* beryllium dibromide (BeBr2) (space group Ibam), -1.5% axial strain in the [001] direction: revPBE+D3(BJ) computed bandgap energy 5.65 eV
* anatase-type tin(IV) oxide, +2.4% (001) biaxial strain: PET-OMat-S (machine-learned potential) elastic strain energy 10.27 meV per atom, mean in-plane stress σ_∥ (positive = tensile) 4.715 GPa
* MoSSe (space group P6_3mc), +0.75% (0001) biaxial strain: GFN1-xTB (tight binding) (remark: doubtful: it relaxed to a cell whose proportions differ from the given one's by over 8%) elastic strain energy 1.132 meV per atom, mean in-plane stress σ_∥ (positive = tensile) 1.244 GPa
* CaSc2HfO6 (space group P4/mmm): DFT (PBEsol) effective mass of electrons 0.57 m₀
* BiYAl2O6 (space group I-42m), pressurized to 4 GPa: DFT (PBEsol) cell volume per atom 10.1 Å3/atom
* CrMoB4 (space group P-6m2): PET-OMat-S (machine-learned potential) (remark: without LO-TO splitting) highest phonon wavenumber at q = 0 (without LO–TO splitting) 966 cm⁻¹
* gold (Au): DFT (PBEsol) N(E) within ~0.2 eV of E_F 0.283 states/eV per atom, average v_F 13.41 10⁵ m/s, Hill-averaged shear modulus G_H 24.54 GPa, modulus of elasticity (Hill average) 70.35 GPa, C44 36.45 GPa, polycrystalline transverse sound velocity 1.129 km s⁻¹; vs measured: shear modulus = 27 GPa (fcc), Young's modulus = 78 GPa (isotropic), C44 = 42 GPa (fcc, 298 K), transverse speed of sound = 1190 m/s, or 1.19 km/s (fcc)
* Sr2RuNbO6 (space group I4/m), +0.8% (001) biaxial strain: DFT (PBEsol) lattice parameter a 5.621 angstrom, unit-cell edge length c 7.907 angstrom, ρ_calc 6.184 g/cm3, average nearest-neighbor distance 2.116 angstrom, distance from ruthenium to the closest atom in its first coordination shell 1.987 angstrom, longest Ru bond length in the first coordination shell 2.009 angstrom